oxidative addition reaction NiCl2 + CH3CH2I → Ni(C2H5)Cl2I in the gas phase
functional: ωB97X-D3(BJ)
remark: spin-contaminated; a ground state's spin is unsure; a species has a lower, rearranged form
Hirshfeld charge at the Ni center of the product: 0.21 e

the gas-phase oxidative addition NiCl2 + CH4 → NiH(CH3)Cl2
functional: ωB97X-V
remark: a species has a lower, rearranged form
Hirshfeld charge at the Ni center of the product: 0.23 e